Relaxed structures from a DFT study of Cu on Ga's site at the Ga core of the Frank partial of vacancy type in GaAs (F-43m)

They can include metastable forms and reference structures, such as a clean host or a free molecule. Learned potentials proposed many of the starting structures, and made any amorphous part.

The defect in the dipole's cell (As308CuGa307, charge -1, net moment 1 μB), relaxed in r2SCAN:
616
Lattice="21.3215 -21.2769 -1.8854 20.0624 21.2769 1.9412 0 0 16.0337" pbc="T T T"
Ga 29.533 -1.718 -0.075
As 23.969 -11.868 0.049
Ga 26.287 -11.026 0.027
As 26.292 -8.569 0.031
Ga 28.54 -7.599 0.009
As 33.062 -7.444 0.02
Ga 7.864 -6.641 0.043
Ga 35.27 -6.262 0.049
As 28.541 -5.196 0.034
Ga 24.016 -4.53 0.044
As 7.915 -4.17 0.032
As 35.279 -3.737 0.044
Ga 10.279 -3.616 -0.032
Ga 3.353 -2.955 0.03
As 24.076 -2.099 0.039
As 3.496 -0.469 0.042
As 37.707 -0.357 0.048
As 19.102 -18.343 0.09
Ga 21.488 -17.577 0.093
As 21.58 -15.114 0.072
Ga 23.937 -14.33 0.059
Ga 16.941 -14.102 0.077
As 16.999 -11.636 0.07
Ga 19.345 -10.945 0.065
Ga 12.428 -10.404 0.077
As 19.38 -8.496 0.062
As 12.446 -7.948 0.089
Ga 21.702 -7.745 0.053
Ga 14.815 -7.388 0.058
As 21.713 -5.303 0.052
As 14.851 -4.957 0.06
Ga 17.198 -4.326 0.064
Ga 30.591 -3.851 0.069
Ga 37.635 -2.854 0.053
As 17.257 -1.908 0.084
Ga 19.579 -1.176 0.053
Ga 26.333 -1.222 0.05
Ga 12.705 -0.595 0.095
Ga 14.958 2.115 0.215
As 12.602 1.737 0.87
Ga 9.472 7.577 1.783
As 7.358 6.191 1.937
As 14.094 7.653 1.922
As 9.531 10.036 1.871
As 16.308 11.023 1.949
Ga 11.684 11.345 1.906
Ga 27.458 -14.282 2.034
As 27.473 -11.781 2.038
Ga 29.688 -10.617 2.013
As 29.765 -8.158 2.031
Ga 25.153 -7.756 2.04
Ga 31.905 -6.79 2.045
As 25.157 -5.309 2.043
Ga 27.42 -4.377 2.029
As 4.505 -3.834 2.032
Ga 6.894 -3.165 2.034
As 27.724 -1.949 2.038
Ga 22.983 -1.251 2.048
As 7.173 -0.65 2.023
As 34.065 -0.315 2.042
Ga 4.812 0.32 2.021
Ga 31.862 0.975 2.025
As 22.988 1.179 2.047
Ga 25.299 1.95 2.04
As 4.967 2.822 2.01
As 32.15 3.464 2.021
Ga 7.374 3.613 2.017
Ga 34.532 4.024 2.023
As 25.3 4.358 2.028
As 18.539 4.521 2.043
Ga 27.647 4.92 2.02
Ga 20.828 5.299 2.025
As 34.647 6.514 2.013
As 27.723 7.356 2.005
As 20.846 7.739 1.992
Ga 30.101 7.86 2.008
Ga 23.16 8.474 1.994
Ga 16.34 8.581 1.962
As 30.123 10.319 1.999
As 23.188 10.919 1.981
Ga 25.527 11.601 1.988
Ga 18.613 11.864 1.964
As 25.562 14.051 1.978
As 18.638 14.32 1.954
Ga 20.977 15.102 1.966
As 21.046 17.563 1.958
As 22.676 -18.405 2.102
Ga 17.931 -17.493 2.094
As 25.116 -15.143 2.066
As 18.059 -15.013 2.081
Ga 20.42 -14.275 2.078
As 20.478 -11.812 2.068
As 13.544 -11.338 2.071
Ga 22.814 -11.038 2.056
Ga 15.896 -10.717 2.074
As 22.843 -8.582 2.053
As 15.922 -8.266 2.074
As 8.959 -7.567 2.055
Ga 18.269 -7.621 2.067
Ga 11.309 -6.963 2.064
As 18.296 -5.185 2.071
As 11.325 -4.479 2.069
Ga 20.612 -4.452 2.058
As 31.913 -4.291 2.057
Ga 13.735 -4.114 2.066
Ga 34.064 -2.945 2.051
As 20.678 -2.016 2.064
As 13.71 -1.718 2.074
Ga 16.09 -1.077 2.075
Ga 38.947 0.453 2.05
As 16.259 1.315 2.092
Ga 18.527 2.09 2.06
Ga 13.996 5.26 2.126
As 11.57 4.748 2.534
As 12.747 1.499 3.386
As 10.848 6.886 3.66
Ga 12.897 8.281 3.902
As 12.89 10.712 3.917
As 15.149 14.247 3.94
As 17.505 17.597 3.945
As 19.968 20.876 3.948
Ga 26.276 -11.032 4.045
As 26.285 -8.575 4.046
As 12.447 -7.938 4.045
Ga 28.519 -7.577 4.027
As 33.086 -7.484 4.042
As 28.511 -5.183 4.037
Ga 24.016 -4.539 4.049
Ga 30.564 -3.865 4.041
As 35.296 -3.742 4.049
Ga 3.352 -2.959 4.029
Ga 29.515 -1.703 4.016
Ga 26.367 -1.256 4.046
As 3.5 -0.474 4
Ga 1.16 0.398 3.996
As 30.531 0.488 4.04
Ga 35.354 0.507 4.037
As 26.394 1.133 4.05
Ga 15.045 2.11 4.029
As 8.554 2.617 4.045
As 35.612 3.042 4.032
Ga 3.746 3.656 3.995
As 28.732 4.107 4.044
As 21.913 4.451 4.038
Ga 31.119 4.468 4.038
Ga 24.22 5.193 4.044
Ga 17.435 5.343 4.046
As 31.207 6.93 4.017
Ga 33.57 7.477 4.02
As 24.271 7.623 4.002
As 17.44 7.777 3.987
Ga 26.611 8.272 3.988
Ga 19.737 8.582 3.999
As 26.641 10.708 3.987
As 19.749 11.032 3.976
Ga 29.015 11.249 4
Ga 15.131 11.77 3.95
Ga 22.075 11.792 3.984
As 22.12 14.25 3.973
Ga 24.473 14.968 3.983
Ga 17.466 15.128 3.955
Ga 19.871 18.398 3.956
As 19.103 -18.345 4.102
Ga 21.489 -17.582 4.107
As 21.578 -15.118 4.085
Ga 23.934 -14.337 4.074
Ga 16.939 -14.108 4.082
As 23.961 -11.873 4.063
As 16.999 -11.642 4.075
Ga 19.345 -10.948 4.072
Ga 12.434 -10.393 4.06
As 19.38 -8.499 4.07
Ga 21.704 -7.751 4.06
Ga 14.812 -7.37 4.084
Ga 7.858 -6.636 4.059
Ga 35.28 -6.269 4.057
As 21.713 -5.309 4.061
As 14.838 -4.934 4.094
Ga 17.19 -4.325 4.077
As 7.901 -4.162 4.063
Ga 37.644 -2.853 4.063
As 24.091 -2.108 4.054
As 17.239 -1.906 4.067
Ga 19.551 -1.167 4.056
Ga 12.713 -0.786 4.135
As 37.709 -0.356 4.054
Ga 8.248 0.114 4.148
As 19.561 1.264 4.093
Ga 21.862 2.015 4.051
As 15.171 4.503 4.088
Ga 10.269 -3.641 4.176
Ga 11.03 3.094 4.25
As 10.354 -1.221 4.816
Ga 28.608 1.813 4.803
Ga 9.558 7.332 5.786
As 9.598 9.877 5.831
As 7.346 6.152 5.901
As 13.992 7.527 5.939
Ga 11.691 11.303 5.925
Ga 27.492 -14.303 6.048
As 27.488 -11.798 6.037
Ga 29.718 -10.661 5.957
As 29.778 -8.188 6.002
Ga 31.903 -6.787 6.033
Ga 27.419 -4.37 6.042
As 31.913 -4.286 6.028
As 4.469 -3.849 6.042
As 27.742 -1.945 6.037
As 34.125 -0.346 6.048
Ga 4.664 0.341 6.03
Ga 31.923 0.853 6.046
Ga 25.223 1.909 6.039
As 4.95 2.824 5.999
As 32.148 3.401 6.03
Ga 7.374 3.604 6.018
Ga 34.518 4.015 6.035
As 25.339 4.34 6.028
Ga 27.67 5.052 6.025
Ga 20.811 5.288 6.045
As 34.645 6.505 6.026
As 27.709 7.452 6.012
As 20.858 7.731 6
Ga 30.104 7.879 6.014
Ga 16.25 8.514 5.981
Ga 23.17 8.474 6.008
As 30.13 10.334 6.007
As 23.189 10.918 5.992
As 16.282 10.978 5.962
Ga 25.532 11.584 5.996
Ga 18.591 11.842 5.975
As 25.561 14.038 5.99
As 18.626 14.305 5.964
Ga 20.968 15.094 5.972
As 21.042 17.558 5.962
As 22.688 -18.404 6.115
Ga 17.928 -17.492 6.102
As 25.134 -15.144 6.076
As 18.056 -15.011 6.09
Ga 20.415 -14.274 6.086
As 20.476 -11.811 6.077
As 13.534 -11.318 6.077
Ga 22.811 -11.036 6.067
Ga 15.895 -10.73 6.079
As 22.841 -8.58 6.064
As 15.923 -8.285 6.076
Ga 25.151 -7.751 6.051
As 8.972 -7.575 6.061
Ga 18.267 -7.626 6.075
Ga 11.357 -7.092 6.077
As 25.157 -5.305 6.052
As 18.291 -5.192 6.077
As 11.411 -4.664 6.084
Ga 20.607 -4.458 6.067
Ga 13.747 -4.011 6.102
Ga 6.836 -3.166 6.064
Ga 34.079 -2.961 6.05
As 20.649 -2.025 6.066
As 13.858 -1.567 6.145
Ga 22.959 -1.262 6.055
Ga 16.21 -1.035 6.094
As 6.923 -0.635 6.084
Ga 38.955 0.45 6.061
As 22.941 1.167 6.052
As 16.059 1.368 6.136
Ga 18.394 2.105 6.084
As 18.51 4.533 6.072
Ga 13.9 5.078 6.074
As 12.107 3.437 6.386
As 10.382 -1.186 7.343
Ga 28.61 1.807 7.279
As 10.702 6.868 7.845
Ga 12.831 8.203 7.94
As 12.874 10.663 7.942
Ga 26.288 -11.027 8.046
Ga 28.542 -7.601 8.021
As 28.543 -5.198 8.024
As 7.915 -4.17 8.049
Ga 30.591 -3.849 8.015
Ga 10.279 -3.617 7.985
Ga 3.353 -2.955 8.048
Ga 26.33 -1.223 8.007
Ga 8.333 0.21 7.963
Ga 1.158 0.399 8.036
As 30.53 0.48 8.043
As 26.389 1.158 8.036
As 8.584 2.825 8.046
As 35.611 3.039 8.039
Ga 3.766 3.656 8.005
As 28.733 4.111 8.01
As 21.923 4.443 8.043
Ga 31.121 4.471 8.017
Ga 24.231 5.171 8.025
As 31.207 6.933 8.017
Ga 33.566 7.491 8.023
As 24.271 7.608 8.017
As 17.447 7.778 7.982
Ga 26.607 8.269 8.03
Ga 19.742 8.581 7.993
As 26.637 10.704 8.011
As 19.749 11.029 7.981
Ga 29.009 11.245 8.009
Ga 15.111 11.756 7.959
Ga 22.073 11.79 7.991
As 15.142 14.241 7.955
As 22.111 14.245 7.981
Ga 24.459 14.957 7.988
Ga 17.462 15.126 7.965
As 17.506 17.598 7.959
Ga 19.877 18.401 7.966
As 19.992 20.88 7.957
As 19.102 -18.343 8.108
Ga 21.488 -17.577 8.11
As 21.58 -15.114 8.089
Ga 23.937 -14.331 8.077
Ga 16.941 -14.102 8.094
As 23.969 -11.868 8.067
As 16.999 -11.636 8.087
Ga 19.345 -10.945 8.082
Ga 12.428 -10.406 8.094
As 26.293 -8.57 8.051
As 19.38 -8.496 8.079
As 12.445 -7.95 8.106
Ga 21.702 -7.745 8.069
Ga 14.815 -7.39 8.076
As 33.062 -7.445 8.06
Ga 7.864 -6.641 8.06
Ga 35.27 -6.261 8.071
As 21.713 -5.303 8.071
As 14.85 -4.958 8.079
Ga 24.016 -4.531 8.054
Ga 17.198 -4.327 8.086
As 35.278 -3.736 8.072
Ga 37.634 -2.854 8.074
As 24.073 -2.1 8.057
As 17.257 -1.908 8.111
Ga 19.578 -1.176 8.1
Ga 12.704 -0.596 8.113
As 3.496 -0.469 8.059
As 37.706 -0.357 8.067
Ga 35.349 0.505 8.065
As 19.574 1.256 8.057
Ga 21.876 2.006 8.067
As 15.112 4.521 8.118
Ga 17.39 5.347 8.081
Ga 29.528 -1.719 8.164
Ga 14.959 2.116 8.235
Ga 10.73 4.363 8.161
As 12.602 1.736 8.887
Ga 9.472 7.578 9.806
As 27.72 -1.922 9.941
As 14.094 7.653 9.943
As 9.531 10.036 9.896
Ga 11.683 11.345 9.934
Ga 29.685 -10.604 10.034
Ga 27.421 -4.363 10.016
As 4.505 -3.835 10.05
As 7.172 -0.65 10.04
Ga 4.812 0.32 10.038
As 4.967 2.822 10.027
As 32.152 3.47 10.039
Ga 7.374 3.613 10.035
Ga 34.534 4.026 10.041
As 25.306 4.33 10.049
Ga 27.644 4.921 10.03
Ga 20.829 5.298 10.045
As 7.358 6.19 9.956
As 34.647 6.514 10.029
As 27.72 7.357 10.018
As 20.846 7.739 10.01
Ga 30.1 7.858 10.023
Ga 23.161 8.473 10.014
Ga 16.339 8.582 9.981
As 30.121 10.317 10.016
As 23.188 10.919 9.999
As 16.308 11.024 9.968
Ga 25.526 11.601 10.005
Ga 18.613 11.864 9.982
As 25.562 14.05 9.995
As 18.638 14.321 9.973
Ga 20.976 15.103 9.984
As 21.045 17.564 9.977
As 22.677 -18.405 10.119
Ga 17.931 -17.491 10.111
As 25.116 -15.142 10.084
As 18.06 -15.011 10.098
Ga 20.421 -14.272 10.095
Ga 27.458 -14.279 10.052
As 20.48 -11.809 10.085
As 27.473 -11.776 10.058
As 13.543 -11.34 10.088
Ga 22.816 -11.033 10.073
Ga 15.897 -10.717 10.091
As 22.845 -8.575 10.069
As 15.924 -8.266 10.092
As 29.755 -8.141 10.052
Ga 25.152 -7.739 10.056
As 8.958 -7.568 10.072
Ga 18.273 -7.618 10.085
Ga 11.308 -6.965 10.081
Ga 31.883 -6.751 10.067
As 25.158 -5.288 10.059
As 18.303 -5.182 10.089
As 11.325 -4.48 10.087
Ga 20.62 -4.445 10.084
As 31.862 -4.245 10.071
Ga 13.735 -4.114 10.084
Ga 6.894 -3.165 10.051
Ga 34.037 -2.94 10.068
As 20.721 -2.011 10.09
As 13.709 -1.719 10.093
Ga 23.054 -1.272 10.137
Ga 16.089 -1.078 10.099
As 34.053 -0.308 10.06
Ga 38.946 0.453 10.069
Ga 31.847 0.986 10.056
As 23.002 1.165 10.066
As 16.26 1.315 10.11
Ga 25.326 1.905 10.099
Ga 18.53 2.089 10.082
As 18.539 4.521 10.061
Ga 13.996 5.26 10.145
As 11.57 4.748 10.554
As 12.746 1.499 11.403
As 10.849 6.886 11.68
Ga 12.897 8.282 11.923
As 12.891 10.714 11.942
Ga 28.504 -7.544 12.044
Ga 3.353 -2.959 12.045
Ga 29.321 -1.644 12.037
As 3.5 -0.474 12.017
Ga 1.16 0.398 12.013
Ga 15.045 2.109 12.045
As 35.613 3.044 12.049
Ga 3.746 3.657 12.013
As 31.201 6.929 12.035
Ga 33.569 7.474 12.037
As 24.273 7.613 12.018
As 17.44 7.777 12.004
Ga 26.611 8.269 12.004
Ga 19.737 8.583 12.015
As 26.641 10.705 12.004
As 19.749 11.032 11.993
Ga 29.015 11.247 12.017
Ga 15.131 11.772 11.97
Ga 22.076 11.793 12.001
As 15.148 14.249 11.962
As 22.12 14.251 11.99
Ga 24.473 14.968 12
Ga 17.464 15.128 11.974
As 17.503 17.597 11.966
Ga 19.869 18.399 11.975
As 19.967 20.877 11.966
As 19.104 -18.344 12.119
Ga 21.489 -17.58 12.124
As 21.579 -15.116 12.102
Ga 23.934 -14.334 12.091
Ga 16.942 -14.104 12.099
As 23.961 -11.868 12.08
As 17.003 -11.637 12.092
Ga 26.273 -11.022 12.061
Ga 19.35 -10.939 12.089
Ga 12.434 -10.394 12.077
As 26.279 -8.562 12.063
As 19.392 -8.487 12.086
As 12.447 -7.938 12.062
Ga 21.718 -7.73 12.076
As 33.07 -7.46 12.059
Ga 14.813 -7.37 12.101
Ga 7.858 -6.637 12.076
Ga 35.272 -6.261 12.074
As 21.747 -5.283 12.077
As 28.488 -5.145 12.054
As 14.841 -4.933 12.111
Ga 24.043 -4.445 12.064
Ga 17.194 -4.324 12.093
As 7.9 -4.163 12.08
Ga 30.502 -3.763 12.056
As 35.278 -3.736 12.066
Ga 37.632 -2.853 12.08
As 24.334 -2.021 12.07
As 17.252 -1.905 12.084
Cu 26.643 -1.334 12.055
Ga 19.571 -1.173 12.073
As 37.705 -0.355 12.071
As 30.511 0.486 12.061
Ga 35.349 0.508 12.053
As 26.417 1.027 12.078
As 19.57 1.26 12.109
Ga 21.877 2.007 12.067
As 8.553 2.617 12.062
As 28.723 4.111 12.053
As 21.917 4.446 12.054
As 15.172 4.503 12.105
Ga 31.117 4.464 12.054
Ga 24.227 5.178 12.06
Ga 17.435 5.343 12.063
Ga 10.269 -3.641 12.193
Ga 12.71 -0.787 12.151
Ga 8.247 0.114 12.165
Ga 11.029 3.093 12.267
As 10.352 -1.222 12.832
Ga 28.597 1.814 12.814
Ga 9.557 7.337 13.803
As 9.596 9.886 13.849
As 7.346 6.154 13.918
Ga 11.684 11.321 13.942
Ga 29.714 -10.648 13.971
As 29.768 -8.17 14.015
Ga 31.881 -6.749 14.044
As 31.861 -4.239 14.046
Ga 23.033 -1.283 14
Ga 4.664 0.341 14.047
Ga 25.241 1.867 14.026
As 4.95 2.825 14.016
As 32.149 3.406 14.045
Ga 7.374 3.605 14.034
As 25.344 4.316 14.04
Ga 27.667 5.046 14.042
As 34.647 6.509 14.043
As 27.708 7.449 14.029
As 13.994 7.524 13.955
As 20.858 7.731 14.016
Ga 30.103 7.876 14.034
Ga 16.251 8.514 13.997
Ga 23.171 8.473 14.021
As 30.129 10.332 14.024
As 23.189 10.917 14.006
As 16.284 10.978 13.979
Ga 25.532 11.582 14.014
Ga 18.592 11.842 13.992
As 25.562 14.037 14.007
As 18.627 14.305 13.981
Ga 20.969 15.095 13.989
As 21.043 17.558 13.979
As 22.689 -18.404 14.131
Ga 17.928 -17.491 14.119
As 25.135 -15.142 14.092
As 18.057 -15.009 14.106
Ga 20.416 -14.272 14.103
Ga 27.492 -14.3 14.064
As 20.477 -11.808 14.094
As 27.487 -11.792 14.051
As 13.536 -11.316 14.095
Ga 22.812 -11.03 14.084
Ga 15.897 -10.727 14.096
As 22.843 -8.572 14.082
As 15.927 -8.283 14.093
Ga 25.149 -7.734 14.068
As 8.972 -7.575 14.078
Ga 18.272 -7.622 14.091
Ga 11.357 -7.092 14.094
As 25.157 -5.284 14.069
As 18.3 -5.189 14.092
As 11.411 -4.663 14.1
Ga 20.616 -4.45 14.075
Ga 27.418 -4.353 14.085
Ga 13.747 -4.011 14.117
As 4.469 -3.85 14.058
Ga 6.836 -3.166 14.081
Ga 34.053 -2.957 14.067
As 20.695 -2.02 14.073
Ga 16.209 -1.035 14.103
As 6.923 -0.635 14.1
As 34.118 -0.34 14.065
Ga 38.955 0.451 14.076
Ga 31.914 0.861 14.051
As 22.95 1.153 14.068
Ga 18.396 2.104 14.094
Ga 34.52 4.018 14.051
As 18.511 4.532 14.087
Ga 13.899 5.075 14.09
Ga 20.813 5.287 14.058
As 27.739 -1.915 14.165
As 13.858 -1.567 14.159
As 16.061 1.368 14.151
As 12.108 3.432 14.402
Ga 28.61 1.812 15.292
As 10.382 -1.185 15.358
As 10.704 6.866 15.858
Ga 8.334 0.21 15.98
Ga 3.766 3.658 16.022
As 28.733 4.113 16.03
Ga 31.12 4.472 16.035
Ga 24.231 5.173 16.029
As 31.208 6.933 16.036
Ga 33.567 7.493 16.041
As 24.271 7.609 16.028
As 17.448 7.777 15.998
Ga 12.832 8.204 15.952
Ga 19.743 8.58 16.008
As 12.874 10.665 15.95
As 26.637 10.701 16.029
As 19.75 11.029 15.997
Ga 29.009 11.245 16.028
Ga 15.111 11.757 15.973
Ga 22.074 11.789 16.007
As 15.142 14.242 15.967
As 22.111 14.245 15.997
Ga 24.46 14.957 16.004
Ga 17.461 15.126 15.98
As 17.504 17.598 15.971
Ga 19.876 18.401 15.982
As 19.992 20.88 15.973
Ga 1.158 0.4 16.052
As 30.531 0.481 16.052
Ga 35.351 0.506 16.076
As 26.389 1.159 16.058
As 19.572 1.256 16.069
Ga 21.874 2.006 16.067
As 8.584 2.825 16.061
As 35.612 3.04 16.055
As 21.924 4.443 16.057
As 15.113 4.519 16.133
Ga 17.39 5.346 16.095
Ga 26.609 8.266 16.05
Ga 10.73 4.36 16.175
